DFT results

formula & symmetry & case & method & remark & result \\
\hline
monoclinic gallium sesquioxide & - & N dopant on an O site, on the O site with 3 Ga neighbours at a mean 1.91 Å, net spin 0 μB at charge +3 and 1 μB at charge +2, in a metastable form at charge +3 & DD-r2SCAN & one charge is never the lowest (negative U); a lower electronic state was found; the host also self-traps holes; such values missed their lab check & vertical photoionization energy for hole emission from charge state +3 2.81 eV \\
InGaZnO$_4$ (amorphous) & - & Zn atom (bonded to 3 O; to 4 O without the defect; 2.53 Å from the defect) at an O vacancy (charge 0; the missing O was bonded to 1 In, 1 Ga and 2 Zn; nearest metals Ga at 1.8 Å, In at 2.3 Å, Zn at 2.5 Å, Zn at 2.5 Å and Zn at 3.2 Å) & r2SCAN & not checked against measurements; a learned potential made the glass; with the core hole its sign may differ & Zn 1s binding energy shift without final-state effects, relative to the Zn average in the defect-free film 0.77 eV; initial-state chemical shift of the Zn 1s XPS binding energy from the same atom's defect-free value 0.81 eV \\
non-crystalline SiO$_2$ with 4.1 surface OH groups per square nanometer & - & reaction O-H* + WF6 → O-WF5* + HF at a full inhibitor layer of (dimethylamino)trimethylsilane (bound by SiMe3(NMe2) + H* → SiC3H9* + C2H7N; 2.8 per nm²), less one molecule per cell,, 1.45 nm² cell & r2SCAN+rVV10 & one patch of a glass that a learned potential made; the slab has a lower form & net Bader charge of the reacting O atom at the TS -1.41 e; net Bader charge of the reacting H atom at the TS 0.70 e; net Bader charge of the reacting W atom at the TS 3.44 e; net Bader charge of the reacting F atom at the TS -0.69 e \\
bare TiN(100) surface & - & reaction HfCpCl3 → C5H4Cl3Hf* + H* (by C-H scission, with the H going to the surface's N; HfCpCl3 = trichloro(cyclopentadienyl)hafnium), 1.16 nm² cell & rev-vdW-DF2//r2SCAN+rVV10 & r2SCAN+rVV10 missed its lab check on barriers & reaction barrier from the adsorbed state 1.01 eV; ΔE‡ relative to the separated reactants -1.24 eV \\
isolated neutral Mg–In atom pair & - & lowest electronic state found, head-on collision, by centre-of-mass energy & scalar-relativistic MP2 & not checked against measurements & minimum interatomic separation R$_{min}$ in a collision at 1000 eV 0.520 angstrom; minimum interatomic separation R$_{min}$ in a collision at 3000 eV 0.3498 angstrom \\
the gas-phase dissociative ionization e⁻ + PtCl(CO)2 → PtCl(CO)⁺ + CO + 2 e⁻ & - & - & CCSD(T)//ωB97X-D3(BJ) & not checked against measurements & 0 K thermochemical limit for the reaction 10.72 eV \\
elementary step CH$_2$C(O)CHCC(C)CC* + * → CHC(O)CHCC(C)CC* + H* on Ru(10-11) & - & - & harmonic transition-state theory on RPBE//rev-vdW-DF2 & - & log10(k$_f$/s⁻¹) at 200 °C 7.7; log10(k$_f$/s⁻¹) at 300 °C 8.6; log10(k$_f$/s⁻¹) at 400 °C 9.3; log10 of the site-normalized backward rate constant in s⁻¹ at unit coverages, 300 °C 7.4 \\
TaCl5 + AlCl3 → AlCl4 + TaCl4 reaction with all species adsorbed on Al-terminated Al3Ta(110) & - & - & rev-vdW-DF2 & close to its periodic image, so may depend on the cell's size; the barrier may be too low, as DFT didn't follow the whole path & tantalum-chlorine distance in the activated complex (bond being broken) 3.30 angstrom; forming Cl-Al bond distance at the TS 2.89 angstrom; magnitude of the imaginary frequency at the transition state in the rigid-slab approximation 78 cm-1; total net Bader charge of the adsorbed species in the TS geometry -3.70 e; zero-point energy contribution to the forward activation barrier -0.01 eV \\
gas-phase reaction Nb(NtBu)Et3 → Nb(NtBu)Et2 + Et & - & - & a collision-limit estimate on PBE0-D3(BJ) & not checked against measurements & upper limit of log10 k∞ (k∞ in s⁻¹) at 200 °C -9.8; upper limit of log10 k∞ (k∞ in s⁻¹) at 300 °C -4.6; upper limit of log10 k∞ (k∞ in s⁻¹) at 400 °C -1.0 \\
La$_5$Cu$_4$P$_4$O$_4$Cl$_2$ & I4/mmm & r2SCAN structure & HSE06 & - & ρ₀λ product along a (constant mean free path approximation) 37.9 ×10⁻¹⁶ Ω m²; ρλ along the c axis at constant λ 31900 ×10⁻¹⁶ Ω m²; resistivity times electron mean free path (same λ for all states, from the directional mean of the conductivity) 56.9 ×10⁻¹⁶ Ω m² \\
elemental silicon & - & Ga–H complex (Ga$_{\mathrm{Si}}$–H$_{\mathrm{i}}$), charge 0, Cs symmetry, local vibrational mode: the highest of 2, mainly a stretch of Si-H & PBEsol at r2SCAN's lattice & rough, as the stretch pulls hard on its neighbours & vibrational wavenumber in the harmonic approximation using a cell with 64 sites and a single k point 1977 cm-1 \\
the reaction Rh(hfac)(CO)2(g) + 2 NH3(g) → Rh(s) + CF3CHO(g) + 2 HCN(g) + 3 CO(g) + 1/2 H2(g) + 3 HF(g) & - & hfac: hexafluoroacetylacetonate & r2SCAN+rVV10//rev-vdW-DF2 & this method missed its lab check, putting depositions too far uphill & ΔE$_{rxn}$ (electronic) 6.14 eV; reaction free energy at 200 °C with each gas at 1 bar 0.67 eV; reaction free energy at 300 °C with each gas at 1 bar -0.34 eV; reaction free energy at 400 °C with each gas at 1 bar -1.34 eV \\
alpha-trisilicon tetranitride & P31c & Au dopant on a Si site, on the 6c site with 4 N neighbours at a mean 1.74 Å & DD-RSH-CAM & - & minimum Au–N interatomic distance in charge state +3 2.12 angstrom; distance of the Au atom from the lattice site, charge +3 1.56 angstrom; minimum Au–N interatomic distance in charge state 0 1.96 angstrom; distance of the Au atom from the lattice site, charge 0 0.35 angstrom; minimum Au–N interatomic distance in charge state -1 1.99 angstrom; distance of the Au atom from the lattice site, charge -1 0.37 angstrom \\
polar Pca2₁ Hf$_{0.5}$Zr$_{0.5}$O$_2$ containing Sc on 6.25% of cation sites together with compensating O-site vacancies on 1.56% of O sites & - & stress-free, one quasi-random Hf15Zr15Sc2O63 cell & HSE06 & not checked against measurements & bulk modulus (Voigt–Reuss–Hill average) 211 GPa; shear modulus (Voigt–Reuss–Hill average) 107 GPa \\
2H-tungsten(IV) selenide & P6$_3$/mmc & B dopant on a W site & DD-RSH-CAM & this method missed its lab check & highest stable charge state 0.00 e; lowest stable charge state -2 e \\
Mg-substituted wurtzite ZnO (16.7% cation-site substitution) & - & (0001) film at -2% biaxial strain, one quasi-random Zn40Mg8O48 cell & r2SCAN+rVV10 & - & average Z*$_{Born}$(Zn) for directions perpendicular to c 2.02 e; mean transverse (Born) effective charge Z*$_T$ of Zn for displacement and polarization along c 2.12 e; average Z*$_{Born}$(Mg) for directions perpendicular to c 1.91 e; mean transverse (Born) effective charge Z*$_T$ of Mg for displacement and polarization along c 1.95 e; average Z*$_{Born}$(O) for directions perpendicular to c -2.00 e; mean transverse (Born) effective charge Z*$_T$ of O for displacement and polarization along c -2.09 e \\